Calculated properties

Crystal & Space group & Method & ΔH$_{f}$ [eV per atom] \\
\hline
Sn$_{6}$Au$_{2}$NiPd & P2$_{1}$/c, #14 & r2SCAN+rVV10 & -0.2 \\